Calculated properties

* Ag2 As1 Cu1 O4 (#1): HSE06 computed band gap 1.1 eV
* Co1 Ni2 P1 (#81): r2SCAN+rVV10 computed band gap 0.0 eV
* Co1 Hf1 Pd2 (#123): PBEsol computed band gap 0.0 eV
* Ba2 Cr1 N4 Sc1 (#2): r²SCAN computed band gap 0.6 eV
* U3N5 (P-1): r²SCAN computed band gap 0.0 eV
* Ir2 O7 Sn1 (#15): HSE06+D3 computed band gap 0.4 eV
* Al2 Co1 Mn5 Ta4 (#115): r²SCAN computed band gap 0.0 eV
* moganite-type AlPO4 (P2/c): r²SCAN computed band gap 6.5 eV; vs observed: AlPO4 (phase not stated): optical gap = 8.1 eV
* Li1 Lu1 N4 O12 (#1): HSE06 computed band gap 5.8 eV
* rodolicoite (FePO4): HSE06 computed band gap 4.2 eV
* Ge2 K2 Li1 Rb1 Si2 (#59): HSE06 computed band gap 2.0 eV
* half-Heusler LiZnP: DD-RSH-CAM with spin-orbit coupling computed band gap 2.0 eV; vs observed: band gap = 2.04 eV (half-Heusler)
* M'-type GdTaO4: HSE06 computed band gap 5.7 eV
* Cd1 Te1 (#204): HSE06 computed band gap 1.6 eV; vs observed: Cd1 Te1 (phase not stated): band gap = 1.5 eV (bulk crystal)
* Mo1 N5 Zr3 (#11): HSE06 computed band gap 0.7 eV
* Y2ScZrO5N (P-6m2): HSE06 computed band gap 3.3 eV
* O4 Tc1 Ti1 (#109): HSE06 computed band gap 1.7 eV
* Pd1 S3 Si1 (#51): HSE06 with spin-orbit coupling computed band gap 2.1 eV
* O6 Ru2 Si1 (#148): r²SCAN computed band gap 0.6 eV
* Mg1 N3 Y1 Zr1 (#12): HSE06 computed band gap 1.6 eV
* LaSc2Ge3 (C2/m): r²SCAN computed band gap 0.0 eV
* La1 O5 W1 (#2): r2SCAN+rVV10 computed band gap 1.6 eV
* F7 La1 V1 (#14): r2SCAN+U+rVV10 computed band gap 1.5 eV
* Na1 O6 Ru1 Y2 (#14): HSE06 computed band gap 2.8 eV